Simulation summary

PBEsol gives TaNbB2 [Amm2, orthorhombic] a lattice parameter along the a axis of 3.147 Å, a b of 3.270 Å, a c-axis lattice parameter of 8.664 Å, a mass density of 11.01 g cm⁻³, a mean NN distance of 2.134 Å and a d_min(Nb–first shell) of 2.389 Å.

PBE gives MgCd2Cu3O6 [P3m1, trigonal] a formation energy from the elements of -0.94 eV per atom.

HSE06@PBE gives a 2D slab of PtSSe a theoretical minimum direct band gap of 2.404 eV.

PBEsol gives hcp iron [P63/mmc, hexagonal] (at 6 GPa) a lattice parameter along the a axis of 2.412 Å, a c-axis lattice parameter of 3.821 Å, a mass density of 9.632 g cm⁻³, a mean NN distance of 2.364 Å and a mean distance d_avg of the 12 nearest atoms from the Fe site of 2.388 Å. Experiment gives Fe (bc cubic, Im-3m) at ambient pressure a density of 7.86 g/cm³ (293 K).